| formula | symmetry | system | functional | remark | result |
|---|---|---|---|---|---|
| TaNbIr6 | P-3m1 | 2 + 2 superlattice | DFT (r2SCAN) | - | electronic density of states near the Fermi level (within about 0.4 eV) 0.379 states/eV per atom |
| AgLi₂Y | F4̄3m | - | MS2 | - | electronic density of states near the Fermi level (within about 0.4 eV) 0.926 states/eV per atom |
| B2AsP | Pmc21 | - | GFN1-xTB (tight binding) | doubtful | CBM effective mass 0.54 m₀ |
| Ga$_4$CoFe$_2$ | I4/mmm | - | DFT (LDA) | doubtful: the average over energy may be far from the value at the Fermi level itself, and can even change the other way | electronic density of states near the Fermi level (within about 0.4 eV) 0.646 states/eV per atom |
| AlAg | P2$_1$/m | - | hybrid DFT (HSE06) | - | formation energy -0.04 eV per atom |
| RhZnTi$_4$ | P4/nmm | 2 + 2 superlattice | PET-MAD-S 1.6 (machine-learned potential) | - | arithmetic mean of the Voigt and Reuss shear moduli 59.45 GPa; VRH-averaged elastic modulus E 153.8 GPa; Poisson's ratio (Hill) 0.293; longitudinal sound velocity v$_l$ (polycrystalline) 5.659 km/s; shear sound speed (polycrystalline) 3.061 km/s; θ$_D$ from the mean sound velocity 406.2 K |
| MnSeTe | - | freestanding sheet, two layers, parallel, Se over Mn | HSE03 | - | electronic density of states near the Fermi level (within about 0.2 eV) 0.356 states/eV per atom; spin polarisation near the Fermi level 74.85 %; maximum local spin moment 3.878 Bohr magnetons |
| cubic perovskite AlYO$_3$ | - | - | hybrid DFT (HSE06) | - | CBM effective mass 0.45 m₀ |